Within r2SCAN+rVV10, trigonal Cs$_{3}$Li$_{2}$PuCl$_{9}$ (#164) is found to have an energy of formation of -2.28 eV/atom.
Within r2SCAN shifted to the HSE06 gap, sainfeldite (Ca$_{5}$(HAsO$_{4}$)$_{2}$(AsO$_{4}$)$_{2}$·4H$_{2}$O) is found to have an onset of direct absorption at 1 per μm of 6.60 eV, a theoretical onset above band gap of 0.57 eV, an onset of direct absorption at 10 per μm of 7.23 eV, a direct absorption at 589 nm of 0.00 per μm and an efficiency of an ideal solar cell 0.5 μm thick by direct absorption of 0.0 %.
Within DFT-HSE06, CaYAgSn (F-43m) is found to have a theoretical band gap of 0.00 eV.
Within r2SCAN+rVV10, BaSn3S4 (Cmcm) is found to have a hole mass (along c) of 0.13 m_e, a hole mass (along a) of 0.28 m_e and a hole mass (along b) of 0.54 m_e.
Within DFT-r2SCAN, orthorhombic NaCaTaO$_{4}$ (#63) is found to have a field gradient Vzz (Na) of -2.12 ×10²¹ V/m², a field gradient's asymmetry (Na) of 0.45, a quadrupole coupling size (Na) of 5.33 MHz, a highest NQR line (Na) of 2.76 MHz, a field gradient Vzz (Ca) of -2.04 ×10²¹ V/m² and a field gradient's asymmetry (Ca) of 0.89.
Within r2SCAN+U, manaksite (KNaMnSi$_{4}$O$_{10}$) is found to have a mean Bader basin volume (K) of 20.2 Å³, a mean Bader basin volume (Na) of 9.3 Å³, a mean Bader basin volume (Mn) of 12.2 Å³, a mean Bader basin volume (Si) of 2.8 Å³ and a mean Bader basin volume (O) of 17.8 Å³.
HfZrBi (Pnma) was studied in DFT-r2SCAN, where its reflectance (450 nm) equals 46 %, its reflectance (550 nm) equals 50 %, its reflectance (633 nm) equals 50 % and its reflectance (650 nm) equals 51 %.
Within DFT-HSE06, orthorhombic Sm$_{2}$GeB$_{2}$O$_{8}$ (#60) (remark: 4f levels left out) is found to have a theoretical least direct gap of 6.66 eV.